Ba₆SnGe₂ (Immm, No. 71) by r²SCAN => a-axis electron effective mass 0.53 m0, effective electron mass in the b direction 1.9 m0, effective mass of electrons along the crystallographic c axis 2.1 m0
CHO (P-1, No. 2) by r2SCAN+rVV10 => electron effective mass me* (22° off the b-axis) 2.6 m0, electron effective mass at 8° from [01−1] 4.0 m0, electron effective mass m* along a direction tilted 10° from the reciprocal axis a* 7.9 m0
BaBi₂F₈ (C2/m, No. 12) by r²SCAN => me* (⊥ ab) 0.64 m0, effective electron mass in the b direction 1.5 m0, a-axis electron effective mass 3.3 m0
Cu2ZnGeSe2S2 (Fmm2) by r²SCAN => effective electron mass in the b direction 0.13 m0, a-axis electron effective mass 0.13 m0, effective mass of electrons along the crystallographic c axis 0.15 m0
Pa₂MgSb₂N₂ (C2/m, No. 12) by r²SCAN => effective electron mass in the b direction 1.1 m0, electron effective mass at 25° from [101] 2.7 m0, electron effective mass at 4° from [10−1] 11 m0
BaMg₂F₇ (Cmmm, No. 65) by r²SCAN => a-axis electron effective mass 43 m0
Sr₂CrSbO₆ (P2₁/c, No. 14) by r2SCAN+U => electron effective mass at 7° from the normal to the ab plane 0.69 m0, effective electron mass in the b direction 0.76 m0, electron m* at 7° relative to the a axis 0.77 m0
Ba₂ThTiS₆ (C2/m, No. 12) by r2SCAN+rVV10 => effective electron mass in the b direction 0.56 m0, effective mass of electrons along the crystallographic c axis 0.73 m0, effective electron mass along a* 2.3 m0